Compound	Symmetry	System	Functional	Remark	Result
splitting of Si(CH3)(OH)2–OSiH3 (a cluster mimicking low-k organosilica) at the Si–O bond by HF2⁻ under aqueous conditions	-	4 further explicit waters, etchant at 1 mol/L, associative path	r2SCAN-D4/SMD//B3LYP-D4	this method missed its lab check	ΔG‡ at 25 °C (maximum rise in G from the reactants or any prior minimum) 48.3 kJ/mol; log10(k_Eyring/s⁻¹) per bond at 25 °C with 1 mol/L etchant 4.3
reaction Mo(CH3NCH2)(N(CH3)2)3* → Mo(N(CH3)2)3* + CH3NCH2* on Mo/Si-terminated tetragonal MoSi2(110)	-	-	harmonic transition-state theory on r2SCAN+rVV10//rev-vdW-DF2	the same calculation in rev-vdW-DF2 missed its lab check on barriers	decadic logarithm of the forward rate coefficient in s⁻¹ at 200 °C 2.9; decadic logarithm of the forward rate coefficient in s⁻¹ at 300 °C 4.8; decadic logarithm of the forward rate coefficient in s⁻¹ at 400 °C 6.1; 300 °C reverse rate constant per site at unit coverages, log10(k/s⁻¹) -5.4
diamond cubic Si	Fd-3m	Al_{Si}-S_{Si} associate, net spin 0 μB at charge +1 and 1 μB at charge 0	r2SCAN	such energies were too low in their lab check	vertical emission energy for radiative electron capture at charge state +1 0.15 eV; vertical optical transition energy for electron ionization at q = 0 0.36 eV; vertical emission energy for recombination of a valence band hole with the defect in charge state 0 0.41 eV; optical ionization energy (vertical) for hole detrapping from charge +1 0.62 eV
decomposition of surface-bound AlCl3 to surface-bound AlCl2 and Cl on Al-terminated Al3Ta(110) bearing an Cl precoverage of 8.6 per nm²	-	1.4 nm² cell	harmonic transition-state theory on rev-vdW-DF2	this method missed its lab check on clean surfaces' barriers; the layer has a lower arrangement that the search missed; the barrier may be far too high, as the path may not begin at the reactant's lowest pose; the surface itself rearranges; may include a further rebuilding of the surface; no saddle, and the path may rise further; may be too fast, as any rise to the separated fragments isn't counted	common logarithm of the reaction probability per surface collision from the gas phase at 300 °C, layer blocking not included -15.6
one Mn adatom on strained Ir(111) (ε_xx = ε_yy = +3%)	-	-	RPBE	not checked against measurements	minimum activation energy for surface diffusion by hopping 0.222 eV
am-Al2O3 with a surface OH concentration of 7.2 per nm²	-	C atom (bonded to 3 H and N; one of 6 alike) of intact adsorbed ZrCp(NMe2)3, coverage 0.45 per nm²	r2SCAN on r2SCAN+rVV10 geometries	one small patch, and a learned potential made the glass; the surface is metastable, as it has a lower form; at best metastable, as a reacted form is lower; a bond of the surface opens	Bader atomic charge q(C) in the electronic ground state 0.39 e; final-state Bader charge of C, including the core-hole charge -0.77 e; Bader electron gain ΔN of the adsorbate in response to core ionization (overestimates the transferred charge) 0.07; max–min spread in initial-state C 1s chemical shifts among like atoms 0.45 eV
monoclinic (P21/c) Hf0.5Zr0.5O2 with Sc on 6.25% of the cation sites and Cl on 3.12% of the anion sites	-	stress-free, one quasi-random Hf15Zr15Sc2O62Cl2 cell	LDA	not checked against measurements	energy relative to the polar orthorhombic Pca2_1 phase -50.6 meV per formula unit
Cl/Ru(10-10) with 4.4 Cl atoms nm⁻² adsorbed on the originally clean surface	-	0.92 nm² cell	r2SCAN+rVV10	from a provisional projection; its electronic state is in doubt; r2SCAN+rVV10's magnetism here may be an artefact	ICOHP(Cl-Ru), mean for added Cl bonded to 2 Ru -2.53 eV; average Cl–Ru ICOBI of added Cl atoms coordinated to 2 Ru 0.37
Ge(100)-(2×1), with one Cl on each dimer atom, after adsorbing 0.8 O per nm²	-	1.28 nm² cell	HSE06//r2SCAN+rVV10	a rebuilt layer, which a real surface needn't reach; r2SCAN+rVV10 missed its lab check on level shifts	surface-modification-induced change in vacuum level relative to the electrostatic potential at the slab center 0.06 eV
diffusive transport of silicon along the Σ5[001](310) symmetric tilt GB in tungsten (bcc)	-	-	r2SCAN	this method missed its lab check	migration energy of the Si interstitial or interstitialcy along [001] 2.70 eV; migration energy of the Si interstitial or interstitialcy along [1-30] 2.70 eV
cubic BAs	F-43m	I on As's site	DD-RSH-CAM	-	emission FWHM at 300 K for hole capture in charge state +1 0.30 eV
h-BN	P63/mmc	Mg on B's site, net spin 2 μB at charge +1 and 1 μB at charge 0	DD-r2SCAN	it has rearranged away from the named sites; such values missed their lab check	vertical emission energy for radiative electron capture at charge state +1 4.51 eV; vertical optical transition energy for electron ionization at q = 0 5.81 eV; vertical emission energy for recombination of a valence band hole with the defect in charge state 0 0.93 eV; optical ionization energy (vertical) for hole detrapping from charge +1 2.23 eV
P on the Ru sublattice at the Σ9 (221)[1-10] symmetric tilt GB of CsCl-ordered RuAl	-	substituting for Ru 1.3 Å from the boundary plane, one solute atom per 0.80 nm²	r2SCAN	not checked against measurements	impurity segregation energy with respect to a substitutional lattice site in bulk RuAl (negative if bound) -1.88 eV
hexagonal La2O3	P-3m1	Sb_{La} center, net spin 0 μB at charge 0 and 1 μB at charge -1	HISS	one charge is never the lowest (negative U); such values missed their lab check	Franck–Condon relaxation energy in charge state 0 after a vertical transition from charge state -1 2.19 eV; Huang–Rhys S of the final charge state 0 after a vertical transition at the geometry of charge state -1 74; effective mode energy in charge state 0, one-dimensional 0/-1 configuration coordinate 27 meV; effective mode energy in charge state -1, one-dimensional 0/-1 configuration coordinate 19 meV
4H-SiC	P63mc	Ag on Si's site, 4H polytype, charge -3, on the Si site with 4 C at 1.88 to 1.89 Å	r2SCAN	-	Bader partial charge q on one carbon atom lying 2.1 Å from the defect center -2.56 e; avg. Bader charge (3 C sites, 2.2 Å from defect center) -2.57 e; avg. Bader charge (3 Si sites, 3.0 Å from defect center) 2.74 e; avg. Bader charge (6 Si sites, 3.1 Å from defect center) 2.75 e; avg. Bader charge (3 Si sites, 3.2 Å from defect center) 2.74 e
oxygen vacancy near the interface of (0001)-oriented GaN with Al2SiO5	-	0.8 Å into the amorphous Al2SiO5 from interface 1, the Ga face, (0001), of GaN against Al2SiO5	HSE06	one site in one model; shallow levels aren't counted; a lower structure may be missing	stable charge state q at E_F = E_V (GaN) 2 e; stable charge state at the CBM of GaN 0.00 e
β-Ga2O3	-	P_{O} center, on the O site with 4 Ga neighbours at a mean 2.01 Å, net spin 1 μB at charge +4 and 0 μB at charge +3	HISS	it has rearranged away from the named sites; one charge is never the lowest (negative U); the same atoms are lower as another defect; an unsure charge correction; one vibration describes it poorly; the host also self-traps holes; such values missed their lab check	emission FWHM at 0 K for hole capture in charge state +3 0.45 eV
decomposition of Si2H6* to SiH3SiH2* + H* over Ni/Si-terminated NiSi(111) in the presence of coadsorbed CO (8.6 nm⁻²)	-	1.16 nm² cell	harmonic transition-state theory on RPBE//rev-vdW-DF2	the surface itself rearranges; the layer rearranges into a higher form than its reference, and a lower one may exist; the reactant is unbound in this method, so this means little	decadic logarithm of the forward rate coefficient in s⁻¹ at 200 °C -4.1; decadic logarithm of the forward rate coefficient in s⁻¹ at 300 °C -1.3; decadic logarithm of the forward rate coefficient in s⁻¹ at 400 °C 0.6
amorphous InGaZnO4	-	O atom (neighbours Zn at 2.05 Å (which has 4 O), In at 2.08 Å (5 O), In at 2.12 Å (5 O), In at 2.23 Å (5 O); 4.55 Å from the defect) at an O vacancy holding one H (charge 0; as H on metal; the missing O was bonded to 1 In, 2 Ga and 1 Zn; nearest metals Ga at 1.8 Å, Zn at 2.1 Å, In at 2.3 Å, Ga at 2.4 Å and In at 3.3 Å)	r2SCAN	not checked against measurements; a learned potential made the glass; it may ionize in a larger cell; this form is never the stable one in HSE06	Fermi contact coupling A_iso of ¹⁷O -95.0 MHz; smallest-magnitude principal component of the oxygen-17 hyperfine interaction -85.0 MHz; ¹⁷O HFC tensor principal value of intermediate magnitude -85.0 MHz; largest-magnitude principal value of the ¹⁷O hyperfine tensor -114 MHz
WC	P-6m2	vacancy-mediated migration of Pd, on W's site, paired with a vacancy of W	optB86b-vdW on r2SCAN geometries	not checked against measurements; activation energies built on it missed their lab check	migration energy in the (001) plane 3.91 eV; upper bound on the barrier to 3D long-range migration, E_m 4.43 eV; peak energy of the highest impurity–vacancy exchange step, measured from the most strongly bound impurity–vacancy pair 3.18 eV
gaseous Mn(CO)(PH3)	-	name: carbonyl(phosphine)manganese	ωB97M-V//ωB97X-D3(BJ)	not checked against measurements; spin-contaminated	AEA 0.64 eV
rutile SnO2	P42/mnm	Os_{Sn} center, net spin 2 μB at charge +2 and 3 μB at charge +1, in a metastable form at charge +2	r2SCAN	a lower electronic state was found; such values missed their lab check	full width at half maximum of the emission band at 0 K for electron capture at charge +2 0.49 eV
ordered Hf0.5Zr0.5O2	Pc	V_{O}-V_{Zr} associate, on the O site with 1 Hf + 2 Zr neighbours at a mean 2.11 Å, net spin 1 μB at charge +1 and 0 μB at charge 0, in a metastable form at charge +1	r2SCAN + one-dimensional multiphonon theory with HSE06 coupling	the host also self-traps holes; from an extrapolated curve; other routes probably dominate; such values missed their lab check badly, and real capture can be far faster	hole capture cross-section σ_p at 300 K via direct multiphonon emission, defect charge q = 0 before capture 9.1e-20 cm²
zircon-type ZrSiO4	-	As_{i} center, in the growth that favours it most, with chemical potentials relative to the elements of 0 eV for As	r2SCAN with HSE06 band edges	a lower state may be missing; an unsure finite-size correction; the guest may have taken a host atom's site; not checked against measurements	charge-state +3 formation energy (E_F at the VB maximum) -2.94 eV; formation energy with the Fermi level at midgap 6.74 eV